Calculated properties

Within PBEsol on r2SCAN+rVV10 geometries, a shorted capacitor of polar (Pca21) Hf0.5Zr0.5O2 (001) between C-ended TaC(111) electrodes (8 cation planes thick, ordered alloy, rock-salt TaC strained to fit the film, single domain, polarization counted from cubic fluorite) (remark: the same calculation in HSE06 missed its lab check; an electrode reconstructed; an interface reacted) is found to have a Φn (P pointing toward the interface) of 2.34 eV and a hole injection barrier at the electrode to which the polarization points of 1.76 eV.

the aqueous oxidation of the Si-H bond of Si(SiH3)3-H (a cluster model of silicon) by H2O2 (4 further explicit waters, etchant at 1 mol/L, multistep oxidation) was studied in LC-ωPBE-D3(BJ)/SMD//B3LYP-D4 (remark: this method missed its lab check), where its Δ‡G at 25 °C (greatest increase from the reactants or any preceding local minimum) equals 165.7 kJ mol⁻¹ and its log10 k (Eyring, per bond, k in s⁻¹, 25 °C, 1 M etchant) equals -16.2.

gaseous W(CO)5(SMe2) (name: pentacarbonyl(dimethyl sulfide)tungsten) was studied in G0W0@ωB97X-D3(BJ)//ωB97X-D3(BJ) (remark: not checked against measurements), where its IE of occupied level 13, numbered from the top with degenerate levels merged equals 15.3 eV, its IE of occupied level 14, numbered from the top with degenerate levels merged equals 15.7 eV, its IE of occupied level 15, numbered from the top with degenerate levels merged equals 15.7 eV, its IE of occupied level 16, numbered from the top with degenerate levels merged equals 16.0 eV, its IE of occupied level 17, numbered from the top with degenerate levels merged equals 16.2 eV and its IE of occupied level 18, numbered from the top with degenerate levels merged equals 16.4 eV.

the reactant complex of the gas-phase abstraction Cu(P(CH3)3)(acac) + H → Cu(P(CH2)(CH3)2)(acac) + H2 (doublet; acac: acetylacetonate) was studied in ωB97X-D3(BJ), where its C-H bond length (bond that breaks during the reaction) equals 1.10 angstrom, its Mayer bond order of the C–H bond broken in the reaction equals 0.94, its internuclear distance R(H–H) of the bond created by the reaction equals 2.78 angstrom and its Mayer bond index for the H-H bond formed by the reaction equals 0.00.

Within HISS, an O vacancy near the interface of monoclinic HfO2(001) on amorphous SiO2 (1.5 Å into the monoclinic HfO2 from interface 1, at a site bonded to 3 Hf) (remark: one site in one model; a lower state of another sort isn't counted; the same calculation in HSE06 missed its lab check) is found to have an effective electron correlation energy, U_eff, of the defect in charge state +1 of 0.68 eV.

Molybdenum substituting for titanium (Mo_Ti) in tetragonal SrTiO3 (net spin 1 μB at charge +1 and 2 μB at charge 0) was studied in hybrid DFT (HSE06) (remark: depends on the cell's size; may include a distortion of the host itself; such values missed their lab check), where its structural relaxation energy of the q = +1 state from the atomic positions of the q = 0 state equals 0.92 eV, its Huang-Rhys parameter for charge state +1, from the relaxed geometry of charge state 0 equals 17, its effective harmonic phonon energy of the q = +1 potential energy curve in the +1/0 configuration coordinate diagram equals 44 meV, its structural relaxation energy of the q = 0 state from the atomic positions of the q = +1 state equals 0.86 eV, its Huang-Rhys parameter for charge state 0, from the relaxed geometry of charge state +1 equals 16 and its effective harmonic phonon energy of the q = 0 potential energy curve in the +1/0 configuration coordinate diagram equals 44 meV.

The etch step (*O)3SiF + H2O(g) → (*O)2SiF(OH) + *OH (H2O breaking the Si-O back bond; biaxially strained by -2%) on hydroxylated α-cristobalite SiO2(101) (4.9 OH/nm², single silanols) (1.57 nm² cell) was studied in r2SCAN+rVV10 (remark: charges from the smooth valence density), where its combined Bader charge at the saddle point of the atoms originally in the gas phase equals -0.06 e and its net Bader charge on the atoms originating from the gas, with the products adsorbed equals -0.12 e.

Within PBEsol ΔSCF on r2SCAN+rVV10 geometries, an Al atom (in C4H10AlO; bonded to O and C, and to 2 O of the surface) of the adsorbed product of the step O-H* + AlMe2(OiPr) → O-AlMe(OiPr)* + CH4 on amorphous HfO2 with a surface OH density of 6.7 nm⁻² (coverage 0.84 per nm²) (remark: not checked against measurements; one small patch, and a learned potential made the glass; the product may have lower forms) is found to have a ΔEb(Al 2p3/2) relative to the Al site with bonds to O and 2 C in an isolated Me2Al(OiPr) molecule of -1.56 eV.